Ni2Al3 in P-3m1, Rh on Al's site, the lowest of the inequivalent sites by RPBE on r²SCAN geometries (remark: not checked against measurements) → dissolution energy of Rh with elemental bulk Rh and Al as reference states 1.05 eV
CuAl₂ in #140, Cd_Cu by RPBE on r²SCAN geometries (remark: not checked against measurements) → dissolution energy of Cd with elemental bulk Cd and Cu as reference states 1.65 eV
MoP in #187, Oᵢ, ground-state configuration, O adjacent to 3 Mo and 6 P, for H₂O reacting to give dissolved O and free H₂ by RPBE on rescaled r²SCAN geometries (remark: not checked against measurements) → solution energy without ZPE correction 3.14 eV, solution energy including r2SCAN zero-point energy 2.94 eV
V2AlC in P63/mmc, N trapped at a vacancy of C, N next to 6 V, including the vacancy's formation, N taken from NH3 with release of H2, removed C referred to the pure element by PBEsol on rescaled r²SCAN geometries (remark: not checked against measurements) → solution energy without ZPE correction -0.22 eV, solution energy including r2SCAN zero-point energy -0.62 eV
Nb₂N in #162, Ta_Nb, chemical potentials bounded by the elemental phases or spontaneous vacancy formation, competing compounds not considered by r2SCAN (remark: not checked against measurements) → Ta impurity formation energy in the Nb-rich limit, referenced to bulk Ta 0.01 eV, Ta impurity formation energy in the N-rich limit, referenced to bulk Ta -1.56 eV
Mo3Si in Pm-3n, interstitial He, most stable site, He taken from He gas by RPBE on rescaled r²SCAN geometries (remark: not checked against measurements) → solution energy without ZPE correction 5.60 eV, solution energy including r2SCAN zero-point energy 5.70 eV
RhSi in Pnma, Ge on Si's site by r2SCAN (remark: not checked against measurements) → dissolution energy of Ge with elemental bulk Ge and Si as reference states 0.65 eV
Ta₄N₃ in #139, Zn_Ta, vacancy-ordered rock-salt structure, lowest-energy inequivalent site by optB86b-vdW on r²SCAN geometries (remark: not checked against measurements) → dissolution energy of Zn with elemental bulk Zn and Ta as reference states 1.85 eV
Ge atom dissolved interstitially in amorphous Si₄O₅N₂, charge state +2, EF at midgap, averaged over the lowest-energy site of each cell by DD-PBE0 on r²SCAN geometries (remark: not checked against measurements; a learned potential made the glass) → solution energy relative to a free Ge atom -1.35 eV
excess Sn atom in a SiC:H dielectric with 42% H, charge state +2, EF at midgap, averaged over the lowest-energy site of each cell by DD-PBE0 on r²SCAN geometries (remark: not checked against measurements; the glass is a bond-switching model) → solution energy relative to a free Sn atom 1.63 eV
Al3Sc in Pm-3m, Br trapped at a vacancy of Al, Br next to 4 Sc and 8 Al, including the vacancy's formation, Br taken from HBr with release of H2, removed Al referred to the pure element by PBEsol on rescaled r²SCAN geometries (remark: not checked against measurements) → solution energy without ZPE correction 2.21 eV, solution energy including r2SCAN zero-point energy 2.19 eV
Ni atom dissolved interstitially in amorphous Y₂O₃, charge state +2, EF at midgap, averaged over the lowest-energy site of each cell by HSE06 on r²SCAN geometries (remark: not checked against measurements; a learned potential made the glass; the glass settled further in some cells) → solution energy relative to a free Ni atom -3.14 eV
Ta₂AlC in #194, Pt_C by r2SCAN (remark: not checked against measurements) → heat of solution of platinum (references: bulk Pt, diamond-phase carbon) 7.00 eV
Ti2AlN in P63/mmc, Mn on Al's site by PBEsol on r²SCAN geometries (remark: not checked against measurements) → dissolution energy of Mn with elemental bulk Mn and Al as reference states 1.47 eV
an extra Zn atom in amorphous Ta4N, relaxed from the largest voids, mean over sites by PBEsol on r²SCAN geometries (remark: not checked against measurements; a learned potential made the glass) → dissolution energy relative to bulk Zn -0.22 eV
one additional Ir atom in an amorphous SiO₂ network carrying one OH group per six Si atoms, charge state +2, EF at midgap, averaged over the lowest-energy site of each cell by DD-PBE0 on r²SCAN geometries (remark: not checked against measurements; the glass is a bond-switching model) → solution energy relative to a free Ir atom -1.09 eV
TiC in #225, Clᵢ, minimum-energy configuration, Cl uptake from Cl₂ gas by PBEsol on rescaled r²SCAN geometries (remark: not checked against measurements; the lowest interstitial has a host atom off its site, which may take a high barrier to reach) → solution energy without ZPE correction 3.32 eV, solution energy including r2SCAN zero-point energy 3.37 eV
interstitial Hf impurity in hydrogenated silicon nitride dielectric (amorphous SiN:H, [H] = 20 at.%), charge state +2, EF at midgap, averaged over the lowest-energy site of each cell by DD-PBE0 on r²SCAN geometries (remark: not checked against measurements; the glass is a bond-switching model) → solution energy relative to a free Hf atom -5.65 eV
TiSi₂ in #70, Cr_Ti by RPBE on r²SCAN geometries (remark: not checked against measurements) → dissolution energy of Cr with elemental bulk Cr and Ti as reference states 0.93 eV
Si-rich a-SiN:H (13% H) containing one added Co atom, charge state +2, EF at midgap, averaged over the lowest-energy site of each cell by HSE06 on r²SCAN geometries (remark: not checked against measurements; the glass is a bond-switching model; charge or spin leaves the guest in some cells; the glass settled further in some cells; this method may prefer other sites) → solution energy relative to a free Co atom -0.59 eV
NbSi2 in P6222, interstitial O, most stable site, O next to 2 Si, O taken from O2 gas by r2SCAN (remark: not checked against measurements) → solution energy without ZPE correction -0.40 eV, ZPE-corrected solution energy -0.37 eV
NiSi₂ in #225, Sc_Si, chemical potentials bounded by the elemental phases or spontaneous vacancy formation, competing compounds not considered by RPBE on r²SCAN geometries (remark: not checked against measurements) → Sc impurity formation energy in the Ni-rich limit, referenced to bulk Sc -1.04 eV, Sc impurity formation energy in the Si-rich limit, referenced to bulk Sc -0.57 eV
Nb in #229, Mn_Nb by RPBE on r²SCAN geometries (remark: not checked against measurements) → dissolution energy of Mn, referenced to bulk Mn 0.22 eV
NbN in #187, Sbᵢ by r2SCAN (remark: not checked against measurements; it pushes an atom of N off its site) → dissolution energy of Sb, referenced to bulk Sb 13.62 eV
Y atom dissolved interstitially in amorphous W₂C, initially placed in the largest voids and relaxed, averaged over sites by r2SCAN (remark: not checked against measurements; a learned potential made the glass) → dissolution energy relative to bulk Y 0.26 eV
NbB₂ in #191, Ge_Nb by optB86b-vdW on r²SCAN geometries (remark: not checked against measurements) → dissolution energy of Ge with elemental bulk Ge and Nb as reference states 4.97 eV
RuSi in #221, Ta_Ru, chemical potentials bounded by the elemental phases or spontaneous vacancy formation, competing compounds not considered by RPBE on r²SCAN geometries (remark: not checked against measurements) → Ta impurity formation energy in the Ru-rich limit, referenced to bulk Ta 1.04 eV, Ta impurity formation energy in the Si-rich limit, referenced to bulk Ta 0.57 eV
Nb₄N₃ in #139, Clᵢ, Cl absorbed from Cl₂ gas into its preferred site, coordinated to 6 Nb and 12 N by r²SCAN+rVV10 on rescaled r²SCAN geometries (remark: not checked against measurements) → solution energy without ZPE correction 2.34 eV, solution energy including r2SCAN zero-point energy 2.37 eV
MoN in #62, vanadium substituting for Mo, chemical potentials bounded by the elemental phases or spontaneous vacancy formation, competing compounds not considered by r2SCAN (remark: not checked against measurements; the perfect host can distort, which makes this less sure) → V impurity formation energy in the Mo-rich limit, referenced to bulk V -1.35 eV, V impurity formation energy in the N-rich limit, referenced to bulk V -2.37 eV
TaSi₂ in #180, Y_Si, chemical potentials bounded by the elemental phases or spontaneous vacancy formation, competing compounds not considered by r2SCAN (remark: not checked against measurements) → Y impurity formation energy in the Ta-rich limit, referenced to bulk Y 2.51 eV, Y impurity formation energy in the Si-rich limit, referenced to bulk Y 3.20 eV
Na₂Si₂O₅ in the amorphous state, one N2 molecule, lowest-energy site in one cell, centered 2.92 Å from the nearest atom of the pristine glass, shortest contact N–Na 2.46 Å by r²SCAN+rVV10 (remark: not checked against measurements; a learned potential made the glass; bonds of the glass change) → insertion energy (from the gas phase, negative when bound) -0.33 eV, ZPE correction to the solution energy 0.04 eV
Co atom dissolved interstitially in amorphous GeSe, charge state +1, EF at midgap, averaged over the lowest-energy site of each cell by r²SCAN+rVV10 on r²SCAN geometries (remark: not checked against measurements; a learned potential made the glass; charge or spin leaves the guest in some cells) → dissolution energy relative to bulk Co -0.01 eV, solution energy relative to a free Co atom -4.90 eV